First-principles data

Task: estimate the vdW-DF-C09 result for a free-standing 2D crystal of α-platinum dioxide (space group #164) (3 ML).
Answer: ionization potential 7.19 eV